Calculated properties

We ran r²SCAN+rVV10 on Y_Hf–V_O complex at the 180° (110) domain wall in orthorhombic Pca2_1 Hf0.5Zr0.5O2 (tetragonal pattern reversed, polar layers in registry, cation order in alternating planes along c, q = +1, defect at (0, 0, 0) and (0.25, -0.25, 0.25) in fractional coordinates of the non-polar parent cell, CN = 3 O site, 74 Å² of wall per defect, O goes through the cation plane during motion) (remark: not checked against measurements; depends on the cell's width; a lower path may be missing; an upper bound; uncorrected for its images' field, which can attract the wall) and found that its Eb (wall step through the defect, easier direction) is 0.215 eV, its Eb (wall step through the defect, harder direction) is 1.078 eV, its overall energy barrier for the domain wall to pass the defect, easier direction is 1.227 eV and its overall activation energy for the domain wall to cross the defect, harder direction is 1.227 eV. We ran PBEsol on r²SCAN+rVV10 geometries on Gd(Zr) substitutional point defect at the 180° domain wall with (100) wall plane in FE orthorhombic Pca2_1 ZrO2 (no sign change of the tetragonal X2⁻ mode, polar layers in register, net charge -1, defect at fractional position (0, 0, 0) of the nonpolar parent, wall area 51 Å² per defect, wall migration by the shift-inside path (O stays in its cation tetrahedron)) (remark: not checked against measurements; the fixed cell favours places midway through a step; depends on the cell's width; uncorrected for its images' field, which can attract the wall) and found that its Eb (wall step through the defect, easier direction) is 0.013 eV, its Eb (wall step through the defect, harder direction) is 0.017 eV, its overall energy barrier for the domain wall to pass the defect, easier direction is 0.271 eV and its overall activation energy for the domain wall to cross the defect, harder direction is 0.275 eV. When In in place of Zn at the 180° domain wall on (21-30) in wurtzite ZnO (an IDB* with a kink every 2½ cells, whose step moves those kinks, charge +1, one defect per 89 Å² of wall) is calculated with LDA on r²SCAN+rVV10 geometries (remark: not checked against measurements; uncorrected for its images' field, which can attract the wall), the Eb (wall step through the defect, easier direction) is 0.270 eV, the Eb (wall step through the defect, harder direction) is 0.271 eV, the overall energy barrier for the domain wall to pass the defect, easier direction is 0.554 eV and the overall activation energy for the domain wall to cross the defect, harder direction is 0.556 eV. We ran r²SCAN on r²SCAN+rVV10 geometries on Sr_Pb substitutional defect at the 180° DW on (110) in tetragonal PbTiO3 (pseudomorphic to SrTiO3, q = 0, defect coordinates (0, 0, 0) referred to the non-polar parent structure, defect coverage of one per 91 Å² of wall) (remark: not checked against measurements) and found that its Eb (wall step through the defect, easier direction) is 0.305 eV, its Eb (wall step through the defect, harder direction) is 0.306 eV, its overall energy barrier for the domain wall to pass the defect, easier direction is 0.450 eV, its overall activation energy for the domain wall to cross the defect, harder direction is 0.450 eV and its activation energy for motion of an equal area of pristine domain wall is 0.353 eV. We ran HSE06 on r²SCAN+rVV10 geometries on Si dopant on the Ga sublattice at the (11-20)-plane 180° domain wall in wurtzite GaN (armchair domain wall, defect charge +1, wall area per defect 114 Å², moving as a flat plane) (remark: not checked against measurements; uncorrected for its images' field, which can attract the wall) and found that its Eb (wall step through the defect, easier direction) is 2.820 eV, its Eb (wall step through the defect, harder direction) is 2.820 eV, its overall energy barrier for the domain wall to pass the defect, easier direction is 2.820 eV and its overall activation energy for the domain wall to cross the defect, harder direction is 2.820 eV. We ran r²SCAN+rVV10 on Gd dopant on the Al sublattice at the (10-10)-plane 180° domain wall in wurtzite AlN (zigzag inversion domain boundary (IDB*), charge state q = 0, one defect per 185 Å² of wall, planar wall motion) (remark: not checked against measurements) and found that its Eb (wall step through the defect, easier direction) is 5.989 eV, its Eb (wall step through the defect, harder direction) is 6.137 eV, its overall energy barrier for the domain wall to pass the defect, easier direction is 6.104 eV, its overall activation energy for the domain wall to cross the defect, harder direction is 6.148 eV and its activation energy for motion of an equal area of pristine domain wall is 6.034 eV.